Relaxed structures from a DFT study of the ligand transfer F* + SiCl4 → Cl* + SiFCl3, which hands Cl to a top Al atom (originally bonded to 5 F) on α-AlF3(01-12) at its fivefold site

They can include metastable forms and reference structures, such as a clean host or a free molecule. Learned potentials proposed many of the starting structures, and made any amorphous part.

A slab (Al48Cl4F144Si), relaxed in r2SCAN+rVV10 with the first 56 atoms held:
197
Lattice="13.872 0 0 0.5614 13.8607 0 0 0 27.5" pbc="T T F"
F 6.68 0.451 6
F 13.616 0.451 6.001
F 3.353 3.916 6
F 10.285 3.914 6.001
F 6.958 7.379 6.001
F 13.898 7.383 6
F 3.633 10.847 6
F 10.57 10.849 6
F 1.965 0.369 7.363
F 8.901 0.369 7.363
F 3.991 1.794 7.396
F 10.927 1.794 7.397
F 5.574 3.834 7.363
F 12.509 3.834 7.362
F 0.663 5.26 7.395
F 7.6 5.259 7.396
F 2.246 7.3 7.363
F 9.181 7.299 7.362
F 4.272 8.725 7.396
F 11.207 8.725 7.395
F 5.854 10.765 7.363
F 12.791 10.765 7.363
F 0.944 12.19 7.396
F 7.88 12.19 7.396
Al 0.153 0.141 7.579
Al 7.089 0.141 7.579
Al 3.762 3.606 7.579
Al 10.697 3.606 7.58
Al 0.434 7.072 7.579
Al 7.37 7.071 7.579
Al 4.042 10.536 7.579
Al 10.978 10.537 7.579
Al 3.605 0.18 7.966
Al 10.541 0.18 7.967
Al 0.277 3.646 7.966
Al 7.214 3.645 7.967
Al 3.886 7.111 7.966
Al 10.822 7.111 7.965
Al 0.559 10.576 7.966
Al 7.494 10.576 7.966
F 6.93 1.913 8.076
F 13.866 1.913 8.076
F 2.002 3.298 8.083
F 8.938 3.297 8.086
F 3.603 5.378 8.076
F 10.539 5.378 8.075
F 5.611 6.763 8.085
F 12.546 6.763 8.082
F 7.211 8.843 8.075
F 14.147 8.843 8.077
F 2.283 10.227 8.084
F 9.219 10.228 8.083
F 3.883 12.308 8.076
F 10.819 12.308 8.077
F 5.891 13.693 8.084
F 12.827 13.693 8.084
F 4.142 3.334 9.421
F 11.074 3.34 9.423
F 0.799 6.818 9.447
F 7.752 6.805 9.421
F 4.422 10.269 9.423
F 11.355 10.27 9.424
F 1.094 13.731 9.42
F 8.028 13.735 9.424
F 3.293 0.604 9.615
F 10.226 0.605 9.615
F 6.902 4.069 9.616
F 13.836 4.066 9.614
F 3.578 7.537 9.614
F 10.522 7.536 9.617
F 7.181 11 9.615
F 14.117 10.989 9.618
F 5.458 0.597 10.878
F 12.392 0.599 10.875
F 0.668 2.01 10.87
F 7.603 2.016 10.884
F 2.131 4.055 10.876
F 9.066 4.063 10.883
F 4.287 5.476 10.871
F 11.214 5.482 10.881
F 5.744 7.531 10.867
F 12.68 7.529 10.923
F 0.949 8.943 10.923
F 7.886 8.949 10.884
F 2.41 10.99 10.873
F 9.344 10.997 10.877
F 4.556 12.41 10.881
F 11.489 12.412 10.88
Al 0.272 0.275 11.136
Al 7.209 0.277 11.141
Al 3.883 3.741 11.135
Al 10.819 3.743 11.14
Al 7.491 7.208 11.137
Al 4.16 10.669 11.138
Al 11.097 10.673 11.141
Al 0.56 7.2 11.194
Al 3.744 0.278 11.349
Al 10.679 0.281 11.349
Al 0.417 3.737 11.348
Al 4.032 7.206 11.345
Al 7.352 3.746 11.351
Al 10.962 7.212 11.355
Al 0.696 10.674 11.355
Al 7.632 10.678 11.351
F 3.497 2.041 11.615
F 10.427 2.043 11.614
F 5.599 3.419 11.612
F 12.534 3.413 11.609
F 7.102 5.509 11.614
F 14.04 5.49 11.62
F 2.29 6.867 11.608
F 9.206 6.886 11.604
F 3.781 8.97 11.616
F 10.705 8.977 11.614
F 5.879 10.353 11.613
F 12.812 10.358 11.617
F 7.382 12.44 11.616
F 14.316 12.441 11.606
F 2.552 13.815 11.611
F 9.486 13.817 11.611
F 6.9 0.74 12.88
F 13.837 0.74 12.874
F 3.576 4.209 12.87
F 10.518 4.212 12.877
F 14.164 7.624 12.938
F 7.188 7.673 12.876
F 3.85 11.137 12.873
F 10.782 11.141 12.878
F 4.14 0.004 13.067
F 0.801 3.424 13.062
F 7.737 3.472 13.071
F 4.461 6.929 13.055
F 11.318 6.937 13.075
F 1.092 10.443 13.072
F 8.024 10.412 13.073
F 11.631 13.859 13.066
F 0.949 5.559 14.331
F 2.443 7.578 14.332
F 2.122 0.643 14.396
F 9.058 0.635 14.395
F 4.276 2.141 14.403
F 11.192 2.136 14.363
F 5.727 4.098 14.425
F 12.663 4.077 14.448
F 7.868 5.607 14.406
F 4.565 9.08 14.417
F 11.47 9.081 14.421
F 6.006 11.042 14.407
F 12.933 11.051 14.423
F 8.156 12.544 14.432
F 1.221 12.55 14.44
Al 0.38 0.424 14.522
Al 7.311 0.419 14.53
Al 3.987 3.879 14.516
Al 10.919 3.878 14.527
Al 7.588 7.346 14.526
F 9.33 7.56 14.451
Al 4.263 10.814 14.521
Al 11.194 10.816 14.526
Al 0.707 7.305 14.644
Al 3.883 0.4 14.902
Al 10.816 0.408 14.907
Al 0.57 3.861 14.892
Al 7.494 3.865 14.913
Al 4.162 7.329 14.88
Al 11.107 7.323 14.913
Al 0.83 10.793 14.908
Al 7.764 10.795 14.913
F 5.683 0.097 15.102
F 12.613 0.102 15.082
F 0.257 2.06 15.148
F 7.19 2.063 15.136
F 2.368 3.54 15.094
F 9.289 3.556 15.086
F 3.852 5.527 15.12
F 10.788 5.518 15.14
F 5.963 7.022 15.105
F 12.879 7.002 15.058
F 0.517 9.02 15.08
F 7.458 8.995 15.122
F 2.641 10.49 15.103
F 9.567 10.502 15.108
F 4.137 12.461 15.125
F 11.065 12.472 15.129
F 3.579 0.817 16.482
F 0.311 4.296 16.485
F 7.206 4.287 16.495
F 1.162 6.96 16.459
F 3.859 7.732 16.474
F 10.834 7.736 16.504
F 0.542 11.204 16.497
F 7.455 11.196 16.497
Cl 10.462 0.98 16.944
Si 1.165 6.98 18.111
Cl 13.167 6.537 18.638
Cl 1.647 8.851 18.601
Cl 2.512 5.622 18.669

A slab (Al48Cl4F144Si), relaxed in r2SCAN+rVV10 with the first 56 atoms held:
197
Lattice="13.872 0 0 0.5614 13.8607 0 0 0 27.5" pbc="T T F"
F 6.68 0.451 6
F 13.616 0.451 6.001
F 3.353 3.916 6
F 10.285 3.914 6.001
F 6.958 7.379 6.001
F 13.898 7.383 6
F 3.633 10.847 6
F 10.57 10.849 6
F 1.965 0.369 7.363
F 8.901 0.369 7.363
F 3.991 1.794 7.396
F 10.927 1.794 7.397
F 5.574 3.834 7.363
F 12.509 3.834 7.362
F 0.663 5.26 7.395
F 7.6 5.259 7.396
F 2.246 7.3 7.363
F 9.181 7.299 7.362
F 4.272 8.725 7.396
F 11.207 8.725 7.395
F 5.854 10.765 7.363
F 12.791 10.765 7.363
F 0.944 12.19 7.396
F 7.88 12.19 7.396
Al 0.153 0.141 7.579
Al 7.089 0.141 7.579
Al 3.762 3.606 7.579
Al 10.697 3.606 7.58
Al 0.434 7.072 7.579
Al 7.37 7.071 7.579
Al 4.042 10.536 7.579
Al 10.978 10.537 7.579
Al 3.605 0.18 7.966
Al 10.541 0.18 7.967
Al 0.277 3.646 7.966
Al 7.214 3.645 7.967
Al 3.886 7.111 7.966
Al 10.822 7.111 7.965
Al 0.559 10.576 7.966
Al 7.494 10.576 7.966
F 6.93 1.913 8.076
F 13.866 1.913 8.076
F 2.002 3.298 8.083
F 8.938 3.297 8.086
F 3.603 5.378 8.076
F 10.539 5.378 8.075
F 5.611 6.763 8.085
F 12.546 6.763 8.082
F 7.211 8.843 8.075
F 14.147 8.843 8.077
F 2.283 10.227 8.084
F 9.219 10.228 8.083
F 3.883 12.308 8.076
F 10.819 12.308 8.077
F 5.891 13.693 8.084
F 12.827 13.693 8.084
F 4.138 3.341 9.424
F 11.077 3.34 9.423
F 0.812 6.805 9.423
F 7.748 6.801 9.421
F 4.42 10.268 9.422
F 11.358 10.265 9.422
F 1.096 13.732 9.417
F 8.015 13.749 9.451
F 3.308 0.61 9.615
F 10.23 0.605 9.613
F 6.903 4.056 9.619
F 13.837 4.072 9.615
F 3.572 7.536 9.615
F 10.51 7.535 9.615
F 7.182 10.996 9.615
F 14.118 10.999 9.616
F 5.466 0.601 10.93
F 12.396 0.597 10.867
F 0.669 2.019 10.874
F 7.604 2.01 10.927
F 2.128 4.065 10.88
F 9.066 4.06 10.879
F 4.274 5.483 10.879
F 11.213 5.481 10.879
F 5.737 7.528 10.878
F 12.675 7.528 10.877
F 0.949 8.946 10.884
F 7.884 8.94 10.872
F 2.411 10.993 10.878
F 9.348 10.986 10.88
F 4.559 12.41 10.875
F 11.503 12.406 10.869
Al 0.274 0.278 11.13
Al 3.88 3.743 11.14
Al 10.817 3.74 11.141
Al 0.554 7.207 11.14
Al 7.49 7.204 11.137
Al 4.164 10.672 11.137
Al 11.1 10.672 11.138
Al 7.217 0.269 11.201
Al 3.746 0.281 11.348
Al 10.684 0.275 11.344
Al 4.024 7.211 11.35
Al 10.961 7.21 11.349
Al 7.633 10.667 11.348
Al 0.415 3.745 11.352
Al 7.352 3.742 11.357
Al 0.698 10.676 11.351
F 3.488 2.046 11.614
F 10.434 2.039 11.611
F 5.595 3.427 11.617
F 12.535 3.421 11.612
F 7.101 5.509 11.608
F 14.038 5.509 11.616
F 2.27 6.887 11.612
F 9.208 6.886 11.611
F 3.773 8.974 11.613
F 10.714 8.973 11.617
F 5.878 10.344 11.61
F 12.818 10.35 11.614
F 7.383 12.42 11.625
F 14.321 12.44 11.614
F 2.551 13.815 11.596
F 9.505 13.796 11.61
F 13.842 0.748 12.862
F 3.57 4.217 12.874
F 10.518 4.217 12.875
F 7.182 7.667 12.875
F 14.118 7.671 12.879
F 3.859 11.136 12.876
F 10.795 11.143 12.876
F 6.969 0.689 12.957
F 0.798 3.472 13.075
F 7.746 3.5 13.074
F 4.411 6.938 13.07
F 11.357 6.942 13.069
F 1.091 10.404 13.071
F 8.018 10.358 13.063
F 11.645 13.843 13.056
F 4.674 13.855 13.06
F 11.207 2.136 14.319
F 2.121 0.649 14.376
F 9.097 0.624 14.435
F 4.268 2.151 14.392
F 5.725 4.12 14.427
F 0.931 5.606 14.419
F 7.882 5.611 14.431
F 2.396 7.561 14.426
F 9.339 7.569 14.405
F 4.54 9.071 14.407
F 11.495 9.079 14.416
F 6.005 11.017 14.447
F 12.951 11.041 14.411
F 1.246 12.538 14.41
F 8.155 12.488 14.354
Al 0.39 0.415 14.504
Al 3.986 3.885 14.519
Al 10.921 3.873 14.524
F 12.664 4.086 14.452
Al 0.653 7.344 14.528
Al 7.596 7.344 14.523
Al 4.261 10.81 14.525
Al 11.21 10.818 14.522
Al 7.344 0.367 14.675
Al 3.874 0.402 14.882
Al 10.843 0.411 14.889
Al 0.56 3.855 14.923
Al 7.491 3.858 14.911
Al 4.163 7.327 14.911
Al 11.099 7.328 14.907
Al 0.84 10.795 14.91
Al 7.785 10.781 14.89
F 12.633 0.065 15.043
F 5.637 0.074 15.055
F 0.252 2.049 15.136
F 7.167 2.084 15.099
F 9.298 3.549 15.094
F 2.36 3.553 15.093
F 3.85 5.53 15.131
F 10.793 5.526 15.121
F 5.965 7.024 15.093
F 12.899 7.023 15.103
F 0.526 8.994 15.129
F 7.474 8.985 15.139
F 2.636 10.477 15.104
F 9.588 10.483 15.095
F 4.118 12.455 15.128
F 11.085 12.467 15.149
F 3.553 0.834 16.46
F 0.293 4.272 16.509
F 7.214 4.273 16.501
F 3.882 7.749 16.495
F 10.8 7.747 16.489
F 0.542 11.219 16.489
F 7.525 11.192 16.489
F 8.245 13.855 16.531
Cl 10.657 1.056 16.936
Si 7.954 13.777 18.16
Cl 6.068 13.184 18.397
Cl 7.633 1.798 18.782
Cl 9.297 12.502 18.896
